First-principles data

formula  space group  case  theory  remark  result  measured
orthorhombic Li2CsCl3  Cmcm  cadmium atom occupying a lithium lattice site (Cd_Li), site fraction 1/8  AM05  -  total spin magnetic moment of the cell 1 μ_B; largest atomic spin magnetic moment 0.277 μ_B  -
tetragonal MgTe  I4/mmm  antimony atom occupying a magnesium lattice site (Sb_Mg), 12.5% Sb doping, +1.5% biaxial strain in the (001) plane  HSE06  doubtful  total spin magnetic moment of the cell 0.455 μ_B; largest atomic spin magnetic moment 0.077 μ_B  -
tetragonal LaSi2TaO8  I-4m2  -  MACE-MPA-0 (machine-learned potential)  without LO-TO splitting  highest phonon wavenumber at q = 0 (without LO–TO splitting) 1001 cm^-1  -
demicheleite-(I) (BiSI)  -  (010) surface, 4.2 Å thick  PBE  doubtful: it includes the strain energy of another functional's geometry  γ_surf 0.20 J/m^2  -
orthorhombic SnTiPbBaO6  Imm2  -  revTPSS  doubtful: it includes the strain energy of another functional's geometry  enthalpy of mixing ΔH_mix from the I4mm end members Pb2TiSnO6 and Ba2TiSnO6 46.55 meV per atom  -
As  -  thin film exposing the (11-20) face, roughly 10 angstroms thick  HSE06  doubtful  E_vac − EF 4.88 eV  -
monoclinic Pt3CoGe2Si2  Pm  neutral cobalt antisite on the silicon site (Co_Si) (6-fold site), 32 atoms per supercell  r²SCAN  -  density of states within about 0.4 eV of the Fermi energy 0.268 states/eV per atom; spin polarization P close to the Fermi level -4.82 %; total spin magnetic moment of the cell 3.945 μ_B; largest atomic spin magnetic moment 2.213 μ_B  -
1T-Nb2CS2  P-3m1  atomically thin sheet, 3-layer  rSCAN  -  density of states within about 0.2 eV of the Fermi energy 0.271 states/eV per atom  -
Zn6S2Se3Te  P3m1  neutral Se vacancy (site 1 of 3), 36-atom cell, from the pure elements  SevenNet-l3i5 (machine-learned potential)  -  formation energy E_f 3.69 eV  -
monoclinic AlGa5N6  Cm  -  PBEsol  -  atomic volume 11.2 Å³/atom  -
orthorhombic Bi2S3  -  -  PBEsol  -  orientationally averaged electronic relative permittivity εr,∞ 15.26; orientationally averaged refractive index in the long-wavelength limit 3.906  electronic permittivity 10.9 (orthorhombic)
tetragonal perovskite TaSrNO2  -  -  PBE  -  atomic volume 13.2 Å³/atom  -